Computed values

[DFT (PBEsol)] perovskite-phase SrHfO3 with Mg occupying 1 of the Hf sites and La occupying 2 of the Sr sites in 8 formula units, lowest-energy configuration found, zero stress, space group P1, pseudocubic axes with a ≤ b ≤ c (remark: the same calculation in PBEsol on the r2SCAN+rVV10 structure missed its lab check): optical relative permittivity parallel to a = 4.44, ε∞ along b = 4.50, electronic (ion-clamped) permittivity along c = 4.49
[DFT (LDA)] rutile TiO2, (101) film strained 50% of the way to the lattice of RhO2, space group P21/c, the ideal rutile cell's axes (remark: the same calculation in PBEsol on the r2SCAN+rVV10 structure missed its lab check): optical relative permittivity parallel to a = 7.55, ε∞ along b = 7.43, electronic (ion-clamped) permittivity along c = 8.83
[DFT (LDA)] Be-doped anatase TiO2 with 1 Be on the Ti sublattice and 2 H at interstitial sites per 8 f.u., relaxed to zero stress, lowest-energy configuration sampled, SG P1, axes as in ideal anatase, a ≤ b (remark: the same calculation in PBEsol on the r2SCAN+rVV10 structure missed its lab check): optical relative permittivity parallel to a = 6.44, ε∞ along b = 5.95, electronic (ion-clamped) permittivity along c = 5.62
[PBEsol on r2SCAN+rVV10 geometries] anatase TiO2 co-doped with 1 Dy on Ti and 1 F on O sites per 8 formula units, lowest-energy arrangement identified, unstressed, Cm, a ≤ b in the ideal anatase setting (remark: this method missed its lab check; the anatase cell is probably only metastable): optical relative permittivity parallel to a = 5.76, ε∞ along b = 6.25, electronic (ion-clamped) permittivity along c = 5.66
[DFT (PBEsol)] perovskite SrTiO3 with 1 Y and 1 Ta both substituting for Ti per 8 formula units, lowest-energy configuration found, zero stress, space group P1, pseudocubic axes with a ≤ b ≤ c (remark: the same calculation in PBEsol on the r2SCAN+rVV10 structure missed its lab check): optical relative permittivity parallel to a = 5.43, ε∞ along b = 5.43, electronic (ion-clamped) permittivity along c = 5.22
[PBEsol on r2SCAN+rVV10 geometries] periodic (111) heterostructure of alternating SrTiO3 and LaScO3 perovskite layers, 2/2 cation monolayers per period, unstressed, P1 phase, a ≤ b ≤ c in pseudocubic notation (remark: this method missed its lab check): optical relative permittivity parallel to a = 5.41, ε∞ along b = 5.46, electronic (ion-clamped) permittivity along c = 5.46
[PBEsol on r2SCAN+rVV10 geometries] perovskite-type CaZrO3, (001) epitaxial film at a biaxial misfit strain of -3%, P21/m phase, pseudocubic axes chosen so that a ≤ b (remark: this method missed its lab check): optical relative permittivity parallel to a = 4.73, ε∞ along b = 4.62, electronic (ion-clamped) permittivity along c = 4.76
[DFT (LDA)] Be-substituted rocksalt MgO (2 Be_Mg per 16-f.u. cell), one quasi-random cell, (111) film clamped to the lattice of NbN, space group P1, pseudocubic axes a ≤ b ≤ c (remark: the same calculation in PBEsol on the r2SCAN+rVV10 structure missed its lab check): optical relative permittivity parallel to a = 3.20, ε∞ along b = 3.21, electronic (ion-clamped) permittivity along c = 3.23
[DFT (PBEsol)] anatase-structured TiO2, (001) film clamped to the lattice of SrVO3, space group I41/amd, the ideal anatase cell's axes a ≤ b (remark: the same calculation in PBEsol on the r2SCAN+rVV10 structure missed its lab check): optical relative permittivity parallel to a = 6.88, ε∞ along b = 6.88, electronic (ion-clamped) permittivity along c = 6.36
[DFT (PBEsol)] periodic (110) heterostructure of alternating B1-phase SrO and BaO layers, 2 and 1 cation planes in turn, stress-free, space group Immm, pseudocubic axes a ≤ b (remark: the same calculation in PBEsol on the r2SCAN+rVV10 structure missed its lab check): optical relative permittivity parallel to a = 4.02, ε∞ along b = 4.02, electronic (ion-clamped) permittivity along c = 4.05
[DFT (LDA)] perovskite SrTiO3 with 1 Sc for Ti and 1 Ta for Ti in 4 formula units, lowest arrangement found, stress-free, space group P1, pseudocubic axes a ≤ b ≤ c (remark: the same calculation in PBEsol on the r2SCAN+rVV10 structure missed its lab check): optical relative permittivity parallel to a = 5.44, ε∞ along b = 5.46, electronic (ion-clamped) permittivity along c = 5.47
[DFT (PBEsol)] rutile TiO2 with 1 Ti replaced by Be and 2 O by F in a supercell of 8 formula units, energetically most favorable arrangement found, stress-free monoclinic cell (Cm), referred to ideal rutile axes with a ≤ b (remark: the same calculation in PBEsol on the r2SCAN+rVV10 structure missed its lab check): optical relative permittivity parallel to a = 5.92, ε∞ along b = 5.84, electronic (ion-clamped) permittivity along c = 7.18
[DFT (PBEsol)] perovskite-phase SrTiO3 with La occupying 1 of the Sr sites and Al occupying 1 of the Ti sites in 4 formula units, lowest arrangement found, (110) film at -2% biaxial strain, space group Pm, pseudocubic axes a ≤ b (remark: the same calculation in PBEsol on the r2SCAN+rVV10 structure missed its lab check; for one orientation of the dopants; its symmetry isn't settled): optical relative permittivity parallel to a = 5.72, ε∞ along b = 5.72, electronic (ion-clamped) permittivity along c = 5.66
[DFT (LDA)] anatase TiO2 co-doped with 2 Ta on Ti and 2 N on O sites per 8 formula units, relaxed to zero stress, lowest-energy configuration sampled, SG P2221, axes as in ideal anatase, a ≤ b (remark: the same calculation in PBEsol on the r2SCAN+rVV10 structure missed its lab check): optical relative permittivity parallel to a = 7.18, ε∞ along b = 7.18, electronic (ion-clamped) permittivity along c = 6.69
[DFT (LDA)] perovskite-type SrTiO3, (001) epitaxial film at a biaxial misfit strain of -0.5%, I4/mcm phase, pseudocubic axes chosen so that a ≤ b (remark: the same calculation in PBEsol on the r2SCAN+rVV10 structure missed its lab check): optical relative permittivity parallel to a = 6.33, ε∞ along b = 6.33, electronic (ion-clamped) permittivity along c = 6.36
[DFT (PBEsol)] anatase TiO2, (100) film at -1% biaxial strain, space group Imma, the ideal anatase cell's axes (remark: the same calculation in PBEsol on the r2SCAN+rVV10 structure missed its lab check): optical relative permittivity parallel to a = 6.75, ε∞ along b = 6.97, electronic (ion-clamped) permittivity along c = 6.25
[DFT (LDA)] perovskite-type SrTiO3 with 1 Sr atom and 1 O atom removed from a cell of 8 formula units, lowest arrangement found, stress-free, space group Amm2, pseudocubic axes a ≤ b ≤ c (remark: the same calculation in PBEsol on the r2SCAN+rVV10 structure missed its lab check): optical relative permittivity parallel to a = 6.04, ε∞ along b = 6.04, electronic (ion-clamped) permittivity along c = 5.90
[PBEsol on r2SCAN+rVV10 geometries] coherent rutile TiO2/ZrO2 multilayer with periodic (110) stacking, period of 3 + 1 cation planes, relaxed to zero stress, space group Pm, axes a ≤ b referred to the ideal rutile cell (remark: this method missed its lab check; the rutile cell can't hold a distortion that may lower it; functionals give different space groups): optical relative permittivity parallel to a = 6.13, ε∞ along b = 6.13, electronic (ion-clamped) permittivity along c = 7.40
[PBEsol on r2SCAN+rVV10 geometries] rutile TiO2 with 2 Ga for Ti and 2 Ta for Ti in 8 formula units, lowest arrangement found, stress-free, space group Cm, the ideal rutile cell's axes a ≤ b (remark: this method missed its lab check): optical relative permittivity parallel to a = 5.98, ε∞ along b = 5.98, electronic (ion-clamped) permittivity along c = 6.76
[PBEsol on r2SCAN+rVV10 geometries] perovskite-type SmAlO3, relaxed to zero stress, Pnma symmetry, referred to the pseudocubic cell with a ≤ b ≤ c (remark: this method missed its lab check): optical relative permittivity parallel to a = 4.37, ε∞ along b = 4.52, electronic (ion-clamped) permittivity along c = 4.52
[DFT (LDA)] anatase TiO2 with 1 Ca for Ti and 2 F for O in 8 formula units, lowest arrangement found, stress-free, space group P-42m, the ideal anatase cell's axes a ≤ b (remark: the same calculation in PBEsol on the r2SCAN+rVV10 structure missed its lab check): optical relative permittivity parallel to a = 5.62, ε∞ along b = 5.62, electronic (ion-clamped) permittivity along c = 5.28
[DFT (LDA)] aluminum-doped TiO2 anatase (2 Al in place of titanium and 1 vacant oxygen site in 8 formula units), lowest arrangement found, (101) film at 0% biaxial strain, space group P-1, the ideal anatase cell's axes (remark: the same calculation in PBEsol on the r2SCAN+rVV10 structure missed its lab check; the anatase cell is partly reconstructed; for one orientation of the dopants; its symmetry isn't settled): optical relative permittivity parallel to a = 5.54, ε∞ along b = 5.61, electronic (ion-clamped) permittivity along c = 5.64
[DFT (PBEsol)] perovskite BaTiO3, (111) film at -2% biaxial strain, space group R3m, pseudocubic axes a ≤ b ≤ c (remark: the same calculation in PBEsol on the r2SCAN+rVV10 structure missed its lab check): optical relative permittivity parallel to a = 6.23, ε∞ along b = 6.23, electronic (ion-clamped) permittivity along c = 6.25
[r2SCAN+rVV10] perovskite-type CaSnO3, relaxed to zero stress, Pnma symmetry, referred to the pseudocubic cell with a ≤ b ≤ c (remark: not checked against measurements; from finite fields, so perhaps 2-3% low): optical relative permittivity parallel to a = 3.85, ε∞ along b = 3.83, electronic (ion-clamped) permittivity along c = 3.83
[DFT (PBEsol)] periodic (111) heterostructure of alternating SrTiO3 and SrZrO3 perovskite layers, 1/1 cation-plane sequence, zero-stress P21/c structure, pseudocubic axis convention a ≤ b ≤ c (remark: the same calculation in PBEsol on the r2SCAN+rVV10 structure missed its lab check): optical relative permittivity parallel to a = 5.36, ε∞ along b = 5.38, electronic (ion-clamped) permittivity along c = 5.38
[PBEsol on r2SCAN+rVV10 geometries] Sr-site-substituted SrTiO3 in the perovskite structure (3 Ba per 4 f.u.), lowest arrangement found, (001) film at -1% biaxial strain, space group Pm, pseudocubic axes a ≤ b (remark: this method missed its lab check; functionals give different space groups; for one orientation of the dopants): optical relative permittivity parallel to a = 6.30, ε∞ along b = 6.30, electronic (ion-clamped) permittivity along c = 5.70
[DFT (PBEsol)] 8-formula-unit anatase TiO2 supercell with 1 Ce substituted for Ti, stress-free, space group Cm, the ideal anatase cell's axes a ≤ b (remark: the same calculation in PBEsol on the r2SCAN+rVV10 structure missed its lab check; functionals give different space groups): optical relative permittivity parallel to a = 6.78, ε∞ along b = 6.49, electronic (ion-clamped) permittivity along c = 6.10
[DFT (PBEsol)] anatase TiO2 co-doped with 2 In on Ti and 2 Cl on O sites per 8 formula units, lowest-energy arrangement identified, unstressed, Cm, a ≤ b in the ideal anatase setting (remark: the same calculation in PBEsol on the r2SCAN+rVV10 structure missed its lab check; the anatase cell is probably only metastable): optical relative permittivity parallel to a = 5.05, ε∞ along b = 4.56, electronic (ion-clamped) permittivity along c = 4.96
[DFT (PBEsol)] Sr2TiO4 in the Ruddlesden-Popper structure, I4/mmm film, (001) orientation, biaxial strain of -0.5%, a ≤ b along the ideal Ruddlesden-Popper axes (remark: the same calculation in PBEsol on the r2SCAN+rVV10 structure missed its lab check): optical relative permittivity parallel to a = 5.15, ε∞ along b = 5.15, electronic (ion-clamped) permittivity along c = 4.82
[DFT (LDA)] perovskite CaTiO3 with 2 Sc for Ti and 1 O vacancy in 8 formula units, lowest arrangement found, stress-free, space group P1, pseudocubic axes a ≤ b ≤ c (remark: the same calculation in PBEsol on the r2SCAN+rVV10 structure missed its lab check): optical relative permittivity parallel to a = 5.44, ε∞ along b = 5.41, electronic (ion-clamped) permittivity along c = 5.16
[PBEsol on r2SCAN+rVV10 geometries] rutile TiO2 with 2 Al_Ti and 1 V_O per 16-f.u. cell, epitaxial (101) film at a biaxial strain of +2%, most stable of the arrangements tested, P1 structure, in the ideal rutile frame (remark: this method missed its lab check; the rutile cell can't hold a distortion that may lower it; for one orientation of the dopants): optical relative permittivity parallel to a = 6.01, ε∞ along b = 6.05, electronic (ion-clamped) permittivity along c = 7.52
[PBEsol on r2SCAN+rVV10 geometries] Sc-doped rutile TiO2 (3 Sc on Ti sites and 1 on interstitial sites per 16 f.u.), most stable ordering identified (P1), optimized at zero stress, undistorted rutile axes labeled so that a ≤ b (remark: this method missed its lab check; the rutile cell can't hold a distortion that may lower it): optical relative permittivity parallel to a = 5.93, ε∞ along b = 5.83, electronic (ion-clamped) permittivity along c = 6.97